Within RPBE on rescaled rev-vdW-DF2 geometries, Rh in place of one Si atom in the top plane of the Ru/Si-terminated CsCl-type RuSi(110) surface (remark: the same calculation in rev-vdW-DF2 missed its lab check on pure metals) is found to have a substitution energy (Rh taken from solid Rh, Si returned to solid Si) of 1.67 eV and a segregation energy (from the like site 4.2 Å deep, negative if this site is favored) of -0.48 eV.

Within LAK on r2SCAN geometries, 4H-SiC (P63mc) doped with 7.6×10²⁰ cm⁻³ Se (1.56% of the Si sublattice) (charge-neutral periodic doping, quasicubic site bonded to 4 carbon atoms, cell fixed to the undoped r2SCAN lattice, dopant site symmetry 3m, no spin-orbit interaction) (remark: not checked against measurements; another form is close in energy, and other methods may prefer it) is found to have a mean energy of the Se p level in the conduction band (above the valence band edge) of 3.31 eV, a bottom of the Se p level in the conduction band (above the valence band edge) of 3.16 eV, a top of the Se p level in the conduction band (above the valence band edge) of 3.47 eV, a filling of the Se p level in the conduction band of 0.0 % and a share on Se of the Se p level in the conduction band of 29 %.

Within r2SCAN meta-GGA, the complex formed by zinc on the gallium site and titanium on the gallium site in beta-gallium oxide (C2/m, no. 12) (energetically preferred configuration in each charge state) (remark: the supercell may bias an open shell's anisotropy; not checked against measurements) is found to have a lowest principal value of the elastic dipole (positive if it expands the crystal) (charge -1, Fermi level at the valence band top) of 6.5 eV, a middle principal value of the elastic dipole (positive if it expands the crystal) (charge -1, Fermi level at the valence band top) of 7.3 eV and a highest principal value of the elastic dipole (positive if it expands the crystal) (charge -1, Fermi level at the valence band top) of 8.5 eV.

O interstitial near the amorphous ZrO2/amorphous Al2O3 interface (2.7 Å from interface 1 in a-ZrO2, coordinated by 1 Al and 1 O in the +2 charge state and by 3 Al in the -2 charge state) was studied in HSE06 hybrid DFT (remark: one site in one model; includes a wider rearrangement of the stack; the defect moves or rebonds away from this site; its depth differs with its charge; this method missed its lab check), where its transition level above valence band of amorphous ZrO2 (+1/0) equals 1.04 eV, its transition level below conduction band of amorphous ZrO2 (+1/0) equals 4.02 eV, its transition level above valence band of amorphous Al2O3 (+1/0) equals 1.09 eV and its transition level below conduction band of amorphous Al2O3 (+1/0) equals 4.35 eV.